rhombohedral Al2O3 (space group R3m), +3% biaxial strain in (0001), no Poisson relaxation / WC / theoretical Eg^dir: 3.373 eV [observed: unstrained Al2O3 (α, R-3c): band gap 8.8 eV (300 K)]
4Hb-TaS2 (space group P63/mmc), -2.25% biaxial strain in the (11-20) plane / HSE03 / theoretical energy band gap: 0.00 eV
monoclinic Al2AsIn4PSb4 (space group C2), P = 3 GPa / HSE06 hybrid DFT / minimum optical phonon frequency ω_min at the Γ point (imaginary modes negative): 38.64 1/cm
tetragonal P2Si2TaTi (space group P4mm) / AM05 / density of electronic states g(E) within roughly 0.2 eV on either side of the Fermi level: 0.240 states/eV per atom
cubic AgAsCl6Fr2 (space group Fm-3m), (001) biaxial strain, ε = -1.2% / r2SCAN+rVV10 / elastic strain energy: 1.597 meV atom⁻¹ / average in-plane stress (σxx + σyy)/2 (tensile > 0): -0.782 GPa
tetragonal CaPt2Y (space group P4/mmm), -1.5% axial strain in the [001] direction / GGA-PBEsol / atomic volume: 20.4 Å^3/atom
hexagonal AgGaSc (space group P-6m2), +1.5% axial strain in the [1-100] direction / DFT-LDA / atomic volume: 17.4 Å^3/atom
orthorhombic HfScSi (space group Ima2) / PET-OMat-S (machine-learned potential) / minimum optical phonon frequency ω_min at the Γ point (imaginary modes negative): 90.85 1/cm
Ti2Ge (space group P4/nmm) / PBEsol+DMFT / maximum long-time d-shell magnetic moment in the paramagnetic phase: 0.261 μ_B / largest instantaneous d-electron local moment: 1.663 μ_B / quasiparticle mass renormalisation: 1.279
MgHgS2 (space group R3m), at 2 GPa / r2SCAN meta-GGA / (V − V0)/V0: -3.104 %
triclinic GaPSSe3 (space group P1) / DSH / theoretical Eg^dir: 3.402 eV
NaZnTeH (space group R-3m) / GGA-PBEsol (remark: without LO-TO splitting) / highest Γ-point phonon frequency: 1642 1/cm